| Compound | Symmetry | System | Theory | Remark | Result |
|---|---|---|---|---|---|
| (010) ZnTiMoO6 surface | Pbcn | slab: large | the study of adsorption in HSE06+D4 (starting from r2SCAN's structures) | - | ΔE_ads(OH) at the HSE06-D4 level 2.38 eV |
| (010) KNb3O8 surface | Cmcm | slab: large | the study of adsorption in HSE06+D4 (starting from r2SCAN's structures) | - | ΔE_ads(OH) at the HSE06-D4 level 2.49 eV |
| (01-12) Fe2Cr3O12 surface | R-3 | slab: large | the study of adsorption in HSE06+D4 (starting from r2SCAN's structures) | - | ΔE_ads(OH) at the HSE06-D4 level 2.11 eV |
| (10-11) AgSbO3 surface | R-3c | slab: large | the study of adsorption in HSE06+D4 (starting from r2SCAN's structures) | - | ΔE_ads(OH) at the HSE06-D4 level 0.49 eV |
| Mg2SnIrSbO8 | C2 | (100) surface, slab: large | the study of adsorption in HSE06+D4 (starting from r2SCAN's structures) | at this coverage | ΔE_ads(OH) at the HSE06-D4 level 1.21 eV |
| NiTeO3 | R-3 | (0001) surface, slab: large | the study of adsorption in HSE06+D4 (starting from r2SCAN's structures) | - | ΔE_ads(OH) at the HSE06-D4 level 2.02 eV |
| (0001) Na2Nb4Mo2O17 surface | P321 | slab: large | the study of adsorption in HSE06+D4 (starting from r2SCAN's structures) | - | ΔE_ads(OH) at the HSE06-D4 level 2.48 eV |
| (100) columbite-type ZnV2O6 surface | - | slab: large | the study of adsorption in HSE06+D4 (starting from r2SCAN's structures) | - | ΔE_ads(OH) at the HSE06-D4 level 1.45 eV |
| (101) BiFeO3 surface | Pcca | slab: large | the study of adsorption in HSE06+D4 (starting from r2SCAN's structures) | - | ΔE_ads(OH) at the HSE06-D4 level 1.33 eV |
| kusachiite (Bi2CuO4) | - | (001)-oriented surface, slab: large | the study of adsorption in HSE06+D4 (starting from r2SCAN's structures) | - | ΔE_ads(OH) at the HSE06-D4 level 1.34 eV |
| (110) Mg3V2O8 surface | P21/c | - | the study of adsorption in HSE06+D4 (starting from r2SCAN's structures) | - | ΔE_ads(OH) at the HSE06-D4 level 2.16 eV |
| (010) AlSbO4 surface | P21/c | slab: large | the study of adsorption in HSE06+D4 (starting from r2SCAN's structures) | - | ΔE_ads(OH) at the HSE06-D4 level 1.32 eV |
| (101) Cu4AgAu3 surface | I4/mmm | - | the study of adsorption in HSE06+D4 (starting from r2SCAN's structures) | on one of two sides that nearly tie | ΔE_ads(OH) at the HSE06-D4 level 0.16 eV; HSE06-D4 adsorption energy of O relative to that of OH 1.44 eV |
| (100) rutile TiO2 surface | P42/mnm | slab: large | the study of adsorption in HSE06+D4 (starting from r2SCAN's structures) | - | ΔE_ads(OH) at the HSE06-D4 level 2.05 eV |
| hafnon (HfSiO4) | - | (100)-oriented surface, slab: large | the study of adsorption in HSE06+D4 (starting from r2SCAN's structures) | - | ΔE_ads(OH) at the HSE06-D4 level 2.09 eV |
| (100) FeGa3O6 surface | P21/m | slab: large | the study of adsorption in HSE06+D4 (starting from r2SCAN's structures) | - | ΔE_ads(OH) at the HSE06-D4 level 2.28 eV |
| (100) trirutile ZnTa2O6 surface | - | slab: large | the study of adsorption in HSE06+D4 (starting from r2SCAN's structures) | - | ΔE_ads(OH) at the HSE06-D4 level 1.76 eV |
| (0001) Ni5Sb4O15 surface | P-3 | slab: large | the study of adsorption in HSE06+D4 (starting from r2SCAN's structures) | - | ΔE_ads(OH) at the HSE06-D4 level 1.37 eV |
| (210) Gd2TiO5 surface | Pnma | slab: large | the study of adsorption in HSE06+D4 (starting from r2SCAN's structures) | - | ΔE_ads(OH) at the HSE06-D4 level 1.73 eV |
| (100) Ca4Ti3O10 surface | P21/c | - | the study of adsorption in HSE06+D4 (starting from r2SCAN's structures) | - | ΔE_ads(OH) at the HSE06-D4 level 1.39 eV |
| (100) zircon-type LuVO4 surface | - | slab: large | the study of adsorption in HSE06+D4 (starting from r2SCAN's structures) | - | ΔE_ads(OH) at the HSE06-D4 level 2.25 eV |